the reaction CH3OH* → CH3O* + H* on Ir(100) was studied in harmonic transition-state theory on rev-vdW-DF2 (remark: this method missed its lab check on barriers), where its log10 k_fwd (s⁻¹) at 200 °C equals 9.1, its log10 k_fwd (s⁻¹) at 300 °C equals 9.7, its log10 k_fwd (s⁻¹) at 400 °C equals 10.1, its log10 of the site-normalized backward rate constant in s⁻¹ at unit coverages, 300 °C equals 5.3 and its common logarithm of the reaction probability per molecule striking the surface from the gas at 300 °C equals -0.5.
Within harmonic transition-state theory on r2SCAN+rVV10//rev-vdW-DF2, the cleavage of adsorbed HCOOH to adsorbed HCOO plus adsorbed H on Mo(110) precovered to 1.1 PhMe per nm² (surface cell area 1.75 nm²) (remark: the same calculation in rev-vdW-DF2 missed its lab check on clean surfaces' barriers) is found to have a log10 k_fwd (s⁻¹) at 200 °C of 8.8, a log10 k_fwd (s⁻¹) at 300 °C of 9.6, a log10 k_fwd (s⁻¹) at 400 °C of 10.1 and a log10 of the site-normalized backward rate constant in s⁻¹ at unit coverages, 300 °C of -2.9.
the loss of one H atom from adsorbed CH₃OH to the Ru(10-15) surface, leaving CH₃O* and H*, at an oxygen precoverage of 8.9 atoms per nm² (surface cell area 1.35 nm²) was studied in harmonic transition-state theory on RPBE//rev-vdW-DF2 (remark: the layer rearranges into a higher form than its reference, and a lower one may exist; the search may have missed a lower arrangement of the layer), where its log10 k_fwd (s⁻¹) at 200 °C equals 0.3, its log10 k_fwd (s⁻¹) at 300 °C equals 2.6, its log10 k_fwd (s⁻¹) at 400 °C equals 4.3 and its log10 of the site-normalized backward rate constant in s⁻¹ at unit coverages, 300 °C equals 5.4.
Within harmonic transition-state theory on RPBE//rev-vdW-DF2, the surface step Rh(hfac)* + O* → Rh* + CF₃C(O)₂CHC(CF₃)O* on Rh(100) (hfac: hexafluoroacetylacetonate) (remark: a bond is so stretched that an adsorbate may be little more than its pieces; the saddle is only one stage's, and another may be higher; the barrier may be too low, as DFT didn't follow the whole path; the barrier may be far too high, as the path may not begin at the reactant's lowest pose; DFT didn't follow the whole path) is found to have a log10 of the forward rate constant in s⁻¹ at 200 °C, per site at unit coverages of -2.0, a log10 of the forward rate constant in s⁻¹ at 300 °C, per site at unit coverages of 0.5 and a log10 of the forward rate constant in s⁻¹ at 400 °C, per site at unit coverages of 2.2.
the reaction Al(C2H5)3* → Al(C2H5)2* + C2H5* on Al-terminated RuAl(100) precovered with 2.5 Me-amd per nm² (1.61 nm² cell, Me-amd: N,N'-dimethylacetamidinate) was studied in harmonic transition-state theory on optB88-vdW//rev-vdW-DF2 (remark: the same calculation in rev-vdW-DF2 missed its lab check on clean surfaces' barriers; the layer rearranges into a higher form than its reference, and a lower one may exist; may be too fast, as any rise to the separated fragments isn't counted), where its log10 k_fwd (s⁻¹) at 200 °C equals 4.3, its log10 k_fwd (s⁻¹) at 300 °C equals 5.8, its log10 k_fwd (s⁻¹) at 400 °C equals 6.9 and its log10 of the probability of reaction per impinging gas molecule at 300 °C, provided the layer does not block it equals -6.0.
the I-transfer step SiI₃OC(CH₃)(CHC(CH₃)(O))* → SiI₂OC(CH₃)(CHC(CH₃)(O))* + I* on the Ni/Si-terminated NiSi(010) surface (axes b < a < c) was studied in harmonic transition-state theory on r2SCAN+rVV10//rev-vdW-DF2 (remark: the same calculation in rev-vdW-DF2 missed its lab check on barriers; a lower, chelated state may have been missed; the barrier may be too low, as DFT didn't follow the whole path; it probably has a faster way to split), where its log10 k_fwd (s⁻¹) at 200 °C equals 9.2, its log10 k_fwd (s⁻¹) at 300 °C equals 9.9 and its log10 k_fwd (s⁻¹) at 400 °C equals 10.3.
the reaction SiClF3* → SiClF2* + F* on Mo/Si-terminated tetragonal MoSi2(110) was studied in harmonic transition-state theory on RPBE//rev-vdW-DF2 (remark: DFT didn't follow the whole path; the reactant is unbound in this method, so this means little), where its log10 k_fwd (s⁻¹) at 200 °C equals 4.2, its log10 k_fwd (s⁻¹) at 300 °C equals 5.7 and its log10 k_fwd (s⁻¹) at 400 °C equals 6.7.
Hf(HF)(NH)F₃* dissociation into Hf(NH)F₃* and HF* on the Hf/N-terminated HfN(100) surface was studied in harmonic transition-state theory on RPBE//rev-vdW-DF2 (remark: freeing the products takes more than this barrier; a reactant or product has no intact minimum), where its log10 k_fwd (s⁻¹) at 200 °C equals 10.5, its log10 k_fwd (s⁻¹) at 300 °C equals 10.9 and its log10 k_fwd (s⁻¹) at 400 °C equals 11.2.
Within harmonic transition-state theory on RPBE//rev-vdW-DF2, the reaction Co(CH3NC(CH3)NCH2)* → Co* + CH3NC(CH3)NCH2* on Co/Si-terminated CoSi2(110) (remark: an earlier saddle may be higher) is found to have a log10 k_fwd (s⁻¹) at 200 °C of 11.0, a log10 k_fwd (s⁻¹) at 300 °C of 11.4, a log10 k_fwd (s⁻¹) at 400 °C of 11.7 and a log10 of the site-normalized backward rate constant in s⁻¹ at unit coverages, 300 °C of 4.1.
the reaction Ta(CH3O)4(NH2)* → Ta(CH3O)4* + NH2* on N-terminated ε-TaN(10-11) was studied in harmonic transition-state theory on RPBE//rev-vdW-DF2 (remark: a bond is so stretched that an adsorbate may be little more than its pieces), where its log10 k_fwd (s⁻¹) at 200 °C equals 7.1, its log10 k_fwd (s⁻¹) at 300 °C equals 8.2 and its log10 k_fwd (s⁻¹) at 400 °C equals 9.0.
CHCHC* dissociation into CHC* and CH* on the Si/Ti-terminated Ti₅Si₃(0001) surface was studied in harmonic transition-state theory on r2SCAN+rVV10//rev-vdW-DF2 (remark: the same calculation in rev-vdW-DF2 missed its lab check on barriers; run without spin, with rev-vdW-DF2's change with spin added; the program warned about an electronic state), where its log10 k_fwd (s⁻¹) at 200 °C equals -0.1, its log10 k_fwd (s⁻¹) at 300 °C equals 2.2, its log10 k_fwd (s⁻¹) at 400 °C equals 3.8 and its log10 of the site-normalized backward rate constant in s⁻¹ at unit coverages, 300 °C equals -7.5.
the reaction Sc(acac)3* → Sc(CH3C(O)CHC(CH2)O)(acac)2* + H* on Al/Sc-terminated Al3Sc(111) precovered with 3.4 C2H5 per nm² (2.03 nm² cell, acac: acetylacetonate) was studied in harmonic transition-state theory on rev-vdW-DF2 (remark: this method missed its lab check on clean surfaces' barriers; the layer rearranges into a higher form than its reference, and a lower one may exist; may be too fast, as any rise to the separated fragments isn't counted), where its log10 k_fwd (s⁻¹) at 200 °C equals 3.9, its log10 k_fwd (s⁻¹) at 300 °C equals 5.7 and its log10 k_fwd (s⁻¹) at 400 °C equals 6.9.
the reaction SiH2Cl2* → SiH2Cl* + Cl* on Si-terminated Mo3Si(110) precovered with 17.7 Mo per nm² (1.35 nm² cell) was studied in harmonic transition-state theory on optB88-vdW//rev-vdW-DF2 (remark: the same calculation in rev-vdW-DF2 missed its lab check on clean surfaces' barriers; an adsorbed state may be short-lived; it may split as it lands; may be too fast, as any rise to the separated fragments isn't counted; a reactant or product has no intact minimum; further bonds break past the saddle), where its log10 k_fwd (s⁻¹) at 200 °C equals 12.3, its log10 k_fwd (s⁻¹) at 300 °C equals 12.4 and its log10 k_fwd (s⁻¹) at 400 °C equals 12.4.
the reaction Al(CH3CH(CH2)CH3)(Me-amd)* → Al(CH3CH(CH2)CH3)* + Me-amd* on Al-terminated Ni2Al3(10-11) (Me-amd: N,N'-dimethylacetamidinate) was studied in harmonic transition-state theory on rev-vdW-DF2 (remark: this method missed its lab check on barriers; DFT didn't follow the whole path), where its log10 k_fwd (s⁻¹) at 200 °C equals 4.9, its log10 k_fwd (s⁻¹) at 300 °C equals 6.5, its log10 k_fwd (s⁻¹) at 400 °C equals 7.7 and its log10 of the site-normalized backward rate constant in s⁻¹ at unit coverages, 300 °C equals 5.2.
the reaction CH3CH(CH3)O* → CH3CHCH3* + O* on Si/Ti-terminated C54-TiSi2(131) (axes a < b < c) was studied in harmonic transition-state theory on r2SCAN+rVV10//rev-vdW-DF2 (remark: the same calculation in rev-vdW-DF2 missed its lab check on barriers), where its log10 k_fwd (s⁻¹) at 200 °C equals 4.1, its log10 k_fwd (s⁻¹) at 300 °C equals 5.6, its log10 k_fwd (s⁻¹) at 400 °C equals 6.7 and its log10 of the site-normalized backward rate constant in s⁻¹ at unit coverages, 300 °C equals -3.2.
Within harmonic transition-state theory on RPBE//rev-vdW-DF2, ligand release Al(CH₃CH(CH₂)CH₃)Br₂* → AlBr₂* + CH₃CH(CH₂)CH₃* on the Al-terminated D023 ZrAl₃(110) slab is found to have a log10 k_fwd (s⁻¹) at 200 °C of 7.8, a log10 k_fwd (s⁻¹) at 300 °C of 8.6, a log10 k_fwd (s⁻¹) at 400 °C of 9.1, a log10 of the site-normalized backward rate constant in s⁻¹ at unit coverages, 300 °C of 8.4 and a common logarithm of the reaction probability per molecule striking the surface from the gas at 300 °C of -1.3.